r2SCAN predicts that Ga$_4$N$_3$P in Cm has a shear modulus (Hill average) of 84.90 GPa, a Young's modulus (Hill average) of 213.8 GPa, a Poisson's ratio (Hill average) of 0.259, a Vickers hardness (empirical estimate) of 12.82 GPa, a longitudinal speed of sound in a polycrystal of 6.928 km/s and a transverse speed of sound in a polycrystal of 3.951 km/s. SevenNet-l3i5 (machine-learned potential) gives barium lanthanum zinc germanide (BaLaZn$_2$Ge$_2$) in P$\bar{3}$m1 a shear modulus (Hill average) of 23.73 GPa, a Young's modulus (Hill average) of 61.26 GPa, an elastic constant C11 of 95.30 GPa, an elastic constant C12 of 30.21 GPa, an elastic constant C13 of 33.88 GPa and an elastic constant C33 of 60.97 GPa.